compound  space group  method  wavenumber of the lowest-lying optical phonon at the Brillouin zone centre (negative if imaginary) [cm⁻¹]
MgHg2Zn2Se5  R3m  PET-OMat-S (machine-learned potential)  20.13